First-principles data

Task: estimate the PET-OMat-S (machine-learned potential) result for Si$_3$GeO$_8$ in P2$_1$2$_1$2, orthorhombic.
Answer: energy relative to the composition-weighted average of SiO$_2$ and GeO$_2$ in their P212121 forms 9.947 meV/atom